Simulation summary

| compound | space group | system | theory | E$_{form}$ [eV/atom] |
|---|---|---|---|---|
| Rb$_3$As$_2$Cl$_9$ | P$\bar{3}$m1, no. 164 | - | r²SCAN+rVV10 | -1.55 |
| Se2S | C2 | - | r²SCAN+rVV10 | 0.04 |
| NaGdRu$_3$Si$_2$As | P4/nmm, no. 129 | - | DFT (r2SCAN) | -0.77 |
| WRe$_2$Ni$_9$ | P6$_3$/mmc, no. 194 | - | DFT (r2SCAN) | 0.08 |
| Cs$_{16}$Ag$_7$Bi$_8$GaCl$_{48}$ | Fm$\bar{3}$m, no. 225 | - | HSEsol | -1.47 |
| Ru$_6$PdPt$_6$Au$_8$ | C2/m, no. 12 | - | DFT (r2SCAN) | 0.01 |
| Ta$_6$W$_{20}$Cu | Im$\bar{3}$m, no. 229 | no spin | DFT (r2SCAN) | 0.02 |
| ScCo2Ge | Fm-3m | - | DFT (r2SCAN) | -0.41 |